DFT results

With PBEsol, we obtain for the band of the C-C stretch of CH bonded to two C and Hf (mixed with the bend of CH bonded to two C and Hf; C-C stretch of CH3 bonded to C; the 3rd highest in wavenumber of 3 such; 2 modes per cell) at the reacting site after the step O-H* + Hf(MeCp)2Me(OMe) → O-Hf(MeCp)2Me* + MeOH on α-cristobalite SiO2(101) with 4.9 single silanols per nm² (1.6 nm² cell) (remark: such values missed their lab check in r2SCAN+rVV10; the product may have lower forms) an intensity-weighted ⟨ν̃_harm⟩ of 1254 1/cm.